First-principles data

PBEsol gives the (1 1 0) surface plane of LiTaCoAl (F-43m) (film thickness 16.6 Å) a computed band gap of 0.0 eV.